Simulation summary

| compound | case | method | length of the O–H bond to the most positive H atom [Å] | ZPVE [kJ/mol] |
|---|---|---|---|---|
| singly charged H3P2O7 anion in the aqueous phase | singlet, protonated at phosphoryl O ×3; ligand, in any protonation state: pyrophosphate | B3LYP-D4/C-PCM with no outer waters | 0.974 | 161.7 |